Calculated properties

Task: estimate the DD-PBE0 on HSE06 geometries result for Mg on C's site next to S on C's site in C (Fd-3m) (charge -1, spin 1/2, about Cs symmetry) (remark: this charge is never the stable one; probably depends on the cell's size).
Answer: net spin on all the C atoms 0.77 electrons, net spin on all the Mg atoms 0.00 electrons and net spin on all the S atoms 0.23 electrons

Task: estimate the PBEsol on HSE06 geometries result for the titanium–carbon complex (Ti(Hf)–C(O)) in monoclinic HfO2 (P21/c, No. 14) (charge -1, spin 1/2, on the O site with 4 Hf at a mean 2.20 Å, about C1 symmetry) (remark: this charge is never the stable one).
Answer: net spin on all the C atoms 0.64 electrons, net spin on all the Hf atoms 0.12 electrons, net spin on all the O atoms 0.25 electrons and net spin on all the Ti atoms -0.01 electrons

Q: What does PBEsol on HSE06 geometries give for the tin–carbon complex (Sn(Ga)–C(O)) in monoclinic Ga2O3 (charge 0, spin 1/2, on the Ga site with 6 O at a mean 2.00 Å and the O site with 3 Ga at a mean 1.87 Å, about Cs symmetry) (remark: this charge is never the stable one)?
A: The net spin on all the C atoms is 0.77 electrons, the net spin on all the Ga atoms is 0.03 electrons, the net spin on all the O atoms is 0.20 electrons and the net spin on all the Sn atoms is 0.01 electrons.

Task: estimate the PBEsol on HSE06 geometries result for the oxygen–magnesium complex (O(i)–Mg(Si)) in 4H-SiC (4H polytype, charge +1, spin 1/2, on the quasi-cubic site of Si, about C1 symmetry).
Answer: net spin on all the C atoms 0.88 electrons, net spin on all the Mg atoms 0.05 electrons, net spin on all the O atoms 0.00 electrons and net spin on all the Si atoms 0.07 electrons